formula; symmetry; theory; E_vac − EF [eV]
hexagonal Sc₂Os₃Al (101̄1) surface; P6₃/mmc; r2SCAN meta-GGA; 3.55